Simulation summary

crystal, symmetry, system, theory, remark, result
W, Pm-3n, "Rh migration by the vacancy mechanism, on W's site, paired with a vacancy of W", PBEsol on r2SCAN geometries, the same calculation in r2SCAN missed its lab check on differences between solutes, activation energy of diffusion with equilibrium vacancies 6.72 eV; Ea for diffusion at constant cv 2.96 eV
a free-standing (112) film of 8 cation layers cut from tetragonal (P42/nmc) HfO2, -, "indexed on a 3.6 × 3.6 × 5.2 Å cell, with 3 NH3 taken up on each face per 36 Å² cell", r2SCAN on r2SCAN+rVV10 geometries, "not checked against measurements; the film left that phase as it relaxed, and what it became depends on the search; the bare film is only metastable", adsorption energy per NH3 relative to the bare film (negative if favorable) -1.388 eV
V_O near the interface of m-ZrO2 (001) over amorphous SiO2, -, "interface 2, depth 4.6 Å into a-SiO2, 2 silicon neighbors", HSE06, one site in one model, "integrated spin density in charge state +1 1 μ_B; d_min(Si–Si) across the vacancy, q = +1 3.97 Å; maximum Hirshfeld spin moment on a single atom (Si), charge state +1 0.69 μ_B"
Al, "Fm-3m, #225", "Zr_Al at the 1/2⟨110⟩ edge dislocation, b = 1/2⟨110⟩, line direction ⟨112⟩, slip plane (111), defect spacing of 9.8 Å along the line", GGA-PBEsol, -, Zr nearest-neighbour distance at the dislocation core 2.80 Å; net charge of Zr at the dislocation core from Löwdin population analysis 0.19 e; separation between the most favourable binding site and the centre of the dislocation core 2.8 Å; Voronoi excess volume of its most favourable core site before segregation 8.0 %
NbAl3, "I4/mmm, #139", "W replacing Al, most favorable crystallographically distinct site, rich conditions limited only by the pure elements or spontaneous vacancies, no other intermetallics or compounds included", r²SCAN, not checked against measurements, "solution energy of W under Nb-rich conditions, relative to bulk W 1.71 eV; solution energy of W under Al-rich conditions, relative to bulk W 2.36 eV"
In-Zn-O in the amorphous phase (In:Zn at. ratio 1:3), -, "O atom (bonded to 2 In and 2 Zn; 3.31 Å from the defect) at interstitial H (charge -1; as a hydroxyl; nearest metals In at 2.5 Å, Zn at 2.5 Å, Zn at 2.6 Å, Zn at 2.6 Å and Zn at 2.7 Å)", LAK on r2SCAN geometries, "such values missed their lab check; a learned potential made the glass; it may ionize in a larger cell; metals trap two of the electrons, and in HSE06 such forms are almost never as stable as charge +1; includes a lasting rearrangement of the glass", ¹⁷O NMR quadrupolar coupling parameter C_Q 2.59 MHz
Nb cluster with 5 atoms on Rh(111), -, most favorable stacked or standing-up configuration, GGA-PBEsol, -, "closest Nb···Nb contact within the cluster 2.58 Å; distance to the nearest surface Rh atom 2.46 Å; Bader charge transfer from the cluster to the support (positive when the cluster loses electrons) 2.76 e; net spin magnetization of the cluster by Hirshfeld partitioning 0.0 μ_B; E_adh, frozen free-cluster reference (positive = bound) 18.59 eV"
parallel bilayer of CdI2-type ZnCl2 on GaS in AbbA CaB stacking, -, "atomic planes listed from the bottom, A/B/C for anions, layers strained to share one in-plane unit cell", r2SCAN+rVV10, not checked against measurements, "VB maximum position w.r.t. the vacuum above the slab (at 0.27 of the Γ→K segment) -6.411 eV; fraction of the VBM state localized on layer 1 from the bottom 97 %; fraction of the VBM state localized on layer 2 from the bottom 3 %; conduction band minimum at M relative to the top vacuum level -3.637 eV; layer-resolved CBM weight (layer 1, numbered bottom to top) 97 %; layer-resolved CBM weight (layer 2, numbered bottom to top) 3 %"
S_Co at the CSL interface between B20-type CoSi(001) and bcc Ta(110), -, "one impurity atom per 1.15 nm², near-coincidence match of 6:15 surface cells, in-plane rotation 1°, misfit accommodated by straining the tantalum 2.7% and -3.2%", GGA-PBEsol, "the same calculation in r2SCAN missed its lab check; an idealized interface, with no sites tried inside the Ta; a lower, rearranged form isn't counted; the interface was relaxed in a higher electronic state; a lower, rearranged form on a fracture surface isn't counted; the conductor would break within itself first", "Rice-Wang change in cleavage work per impurity atom (negative when embrittling), impurity left on the CoSi side of the cleaved interface -0.57 eV"
"bare CoSi2(111), ending in a Si-Co-Si trilayer", -, "surface Co atom (bonded to 7 Si, and to Hf of the adsorbate; 0.6 Å below the adsorbate-free surface's top heavy atom; one of 3 alike) beside intact adsorbed HfCp(NMe2)3, coverage 0.91 per nm²", PBEsol ΔSCF on r2SCAN+rVV10 geometries, "its lab check passed, but had no case like this; partly dissociated, with a bond stretched by over 18%; its calibration, in a metal, may not carry over", "Co 2p3/2 BE (vs. EF, one-point calibration to experiment) 778.45 eV"
rutile SnO2, "P4_2/mnm, #136", "N replacing O, total magnetic moment 2 μB for q = +1 and 1 μB for q = 0", DD-r2SCAN, one charge is never the lowest (negative U); such values missed their lab check, photoluminescence linewidth at 0 K for recombination of a conduction-band electron with the defect in charge state +1 0.58 eV
V_Ga near the HfO2/GaAs(110) interface, -, "5.0 Å into GaAs from interface 2, lower (110) face of GaAs against HfO2, site bonded to 4 As", HISS, one site in one model; the defect moves or rebonds away from this site; the same calculation in HSE06 missed its lab check, "Hubbard U of the defect level, U_eff, with q = +2 as the middle charge state -0.63 eV; Hubbard U of the defect level, U_eff, with q = +1 as the middle charge state 1.28 eV"